Simulation summary

r²SCAN+U predicts that Mg14ZnCoO16 [P4/mmm, No. 123] (at 600 K) has a phonon frequency below which 50% of the heat is carried for a grain size of 100 nm of 169 cm-1 and a phonon frequency below which 90% of the heat is carried for a grain size of 100 nm of 441 cm-1. r2SCAN gives MgZnSi2P4 [I-4] (at 300 K) a phonon frequency below which 50% of the heat is carried for a grain size of 100 nm of 85 cm-1 and a phonon frequency below which 90% of the heat is carried for a grain size of 100 nm of 214 cm-1. r2SCAN gives ZnGaAlSe4 [I-4] (at 600 K) a phonon frequency below which 50% of the heat is carried for a grain size of 100 nm of 51 cm-1 and a phonon frequency below which 90% of the heat is carried for a grain size of 100 nm of 89 cm-1. r2SCAN gives SrYAgSe2S [Cmcm, No. 63] (at 300 K) a phonon frequency below which 50% of the heat is carried for a grain size of 100 nm of 51 cm-1 and a phonon frequency below which 90% of the heat is carried for a grain size of 100 nm of 145 cm-1. r2SCAN predicts that Ag2Cr3SbS8 [R-3m, No. 166] (at 300 K) has a phonon frequency below which 50% of the heat is carried for a grain size of 100 nm of 61 cm-1 and a phonon frequency below which 90% of the heat is carried for a grain size of 100 nm of 203 cm-1. r2SCAN predicts that Ti3Sn7O20 [Cmmm, No. 65] (at 300 K) has a phonon frequency below which 50% of the heat is carried for a grain size of 100 nm of 108 cm-1 and a phonon frequency below which 90% of the heat is carried for a grain size of 100 nm of 250 cm-1. r2SCAN gives La2MoSiO8 [P2_1/c, No. 14] (at 600 K) a phonon frequency below which 50% of the heat is carried for a grain size of 100 nm of 56 cm-1 and a phonon frequency below which 90% of the heat is carried for a grain size of 100 nm of 384 cm-1. r2SCAN predicts that K3Tl3SnO8 [R-3m] (at 300 K) has a phonon frequency below which 50% of the heat is carried for a grain size of 100 nm of 58 cm-1 and a phonon frequency below which 90% of the heat is carried for a grain size of 100 nm of 165 cm-1. r²SCAN+rVV10 gives Nd2TeS2 [P-3m1, No. 164] (at 300 K) a phonon frequency below which 50% of the heat is carried for a grain size of 100 nm of 61 cm-1 and a phonon frequency below which 90% of the heat is carried for a grain size of 100 nm of 118 cm-1. r2SCAN gives Lu6IrO12 [R-3] (at 600 K) a phonon frequency below which 50% of the heat is carried for a grain size of 100 nm of 56 cm-1 and a phonon frequency below which 90% of the heat is carried for a grain size of 100 nm of 352 cm-1. r2SCAN predicts that Sr4Al6O12S [I-43m, No. 217] (at 300 K) has a phonon frequency below which 50% of the heat is carried for a grain size of 100 nm of 118 cm-1 and a phonon frequency below which 90% of the heat is carried for a grain size of 100 nm of 504 cm-1. r2SCAN predicts that Nd3Si2O8Cl [C2/c] (at 600 K) has a phonon frequency below which 50% of the heat is carried for a grain size of 100 nm of 75 cm-1 and a phonon frequency below which 90% of the heat is carried for a grain size of 100 nm of 562 cm-1. r²SCAN+rVV10 predicts that Bi2MgTe4 [R-3m, No. 166] (at 300 K) has a phonon frequency below which 50% of the heat is carried for a grain size of 100 nm of 39 cm-1 and a phonon frequency below which 90% of the heat is carried for a grain size of 100 nm of 87 cm-1. r2SCAN gives LaMg2TaN4 [Pmn21] (at 600 K) a phonon frequency below which 50% of the heat is carried for a grain size of 100 nm of 65 cm-1 and a phonon frequency below which 90% of the heat is carried for a grain size of 100 nm of 262 cm-1. r2SCAN gives Sr2MnN3 [P-1, No. 2] (at 600 K) a phonon frequency below which 50% of the heat is carried for a grain size of 100 nm of 67 cm-1 and a phonon frequency below which 90% of the heat is carried for a grain size of 100 nm of 211 cm-1. r2SCAN gives IrIn3 [Pnma, No. 62] (at 300 K) a phonon frequency below which 50% of the heat is carried for a grain size of 100 nm of 44 cm-1 and a phonon frequency below which 90% of the heat is carried for a grain size of 100 nm of 107 cm-1. r2SCAN gives Sr2ScTaO6 [P2_1/c, No. 14] (at 300 K) a phonon frequency below which 50% of the heat is carried for a grain size of 100 nm of 82 cm-1 and a phonon frequency below which 90% of the heat is carried for a grain size of 100 nm of 319 cm-1. r2SCAN gives CaB6O10 [P2_1/c, No. 14] (at 600 K) a phonon frequency below which 50% of the heat is carried for a grain size of 100 nm of 81 cm-1 and a phonon frequency below which 90% of the heat is carried for a grain size of 100 nm of 696 cm-1. r2SCAN gives BaCuV2O7 [Pnma, No. 62] (at 600 K) a phonon frequency below which 50% of the heat is carried for a grain size of 100 nm of 60 cm-1 and a phonon frequency below which 90% of the heat is carried for a grain size of 100 nm of 361 cm-1. r2SCAN predicts that Ba3Nb2O2(PO4)4 [P-1, No. 2] (at 300 K) has a phonon frequency below which 50% of the heat is carried for a grain size of 100 nm of 60 cm-1 and a phonon frequency below which 90% of the heat is carried for a grain size of 100 nm of 389 cm-1. r2SCAN gives BeZnGe2As4 [I-42m, No. 121] (at 600 K) a phonon frequency below which 50% of the heat is carried for a grain size of 100 nm of 73 cm-1 and a phonon frequency below which 90% of the heat is carried for a grain size of 100 nm of 148 cm-1. r²SCAN+rVV10 gives KNdGeS4 [P2_1, No. 4] (at 300 K) a phonon frequency below which 50% of the heat is carried for a grain size of 100 nm of 38 cm-1 and a phonon frequency below which 90% of the heat is carried for a grain size of 100 nm of 158 cm-1. r2SCAN predicts that CuZn(SO4)2 [P2_1/c, No. 14] (at 300 K) has a phonon frequency below which 50% of the heat is carried for a grain size of 100 nm of 70 cm-1 and a phonon frequency below which 90% of the heat is carried for a grain size of 100 nm of 202 cm-1. r2SCAN gives cristobalite-type PON [I2_12_12_1, No. 24] (at 600 K) a phonon frequency below which 50% of the heat is carried for a grain size of 100 nm of 166 cm-1 and a phonon frequency below which 90% of the heat is carried for a grain size of 100 nm of 407 cm-1. r²SCAN+rVV10 predicts that Ga2TeSe4 [I4/m, No. 87] (at 300 K) has a phonon frequency below which 50% of the heat is carried for a grain size of 100 nm of 51 cm-1 and a phonon frequency below which 90% of the heat is carried for a grain size of 100 nm of 141 cm-1. r²SCAN+rVV10 predicts that BiSbTe [Pnma] (at 600 K) has a phonon frequency below which 50% of the heat is carried for a grain size of 100 nm of 36 cm-1 and a phonon frequency below which 90% of the heat is carried for a grain size of 100 nm of 113 cm-1. r²SCAN+U+rVV10 predicts that TiOBr [Pmmn, No. 59] (at 300 K) has a phonon frequency below which 50% of the heat is carried for a grain size of 100 nm of 106 cm-1 and a phonon frequency below which 90% of the heat is carried for a grain size of 100 nm of 405 cm-1. r2SCAN gives K2LiAlP2 [Ibam] (at 300 K) a phonon frequency below which 50% of the heat is carried for a grain size of 100 nm of 78 cm-1 and a phonon frequency below which 90% of the heat is carried for a grain size of 100 nm of 203 cm-1. r²SCAN+U predicts that AlMoO4 [Cmmm, No. 65] (at 600 K) has a phonon frequency below which 50% of the heat is carried for a grain size of 100 nm of 157 cm-1 and a phonon frequency below which 90% of the heat is carried for a grain size of 100 nm of 384 cm-1. r2SCAN gives GdLu3S6 [P21/m] (at 300 K) a phonon frequency below which 50% of the heat is carried for a grain size of 100 nm of 58 cm-1 and a phonon frequency below which 90% of the heat is carried for a grain size of 100 nm of 111 cm-1. r2SCAN gives HoAuSn [F-43m, No. 216] (at 600 K) a phonon frequency below which 50% of the heat is carried for a grain size of 100 nm of 57 cm-1 and a phonon frequency below which 90% of the heat is carried for a grain size of 100 nm of 123 cm-1. r²SCAN+rVV10 gives Mn2TiTe6 [C2/m, No. 12] (at 300 K) a phonon frequency below which 50% of the heat is carried for a grain size of 100 nm of 41 cm-1 and a phonon frequency below which 90% of the heat is carried for a grain size of 100 nm of 79 cm-1.